Computed values

According to r2SCAN, a ruthenium substitutional on copper (Ru_Cu) in chalcopyrite copper aluminum ditelluride (substitution level 1/8) has an a of 6.060 Å, a cell length c of 12.02 Å, an avg. dopant–NN distance (4 neighbors) of 2.653 Å and a change in cell volume per atom of 0.759 %.
According to PET-OMat-S (machine-learned potential), a neutral vacancy on the strontium sublattice (V_Sr) in Ru2LaSrGe2 (No. 99) (supercell size: 24 atoms, reference: pure elements) has a ΔEf of 1.9 eV.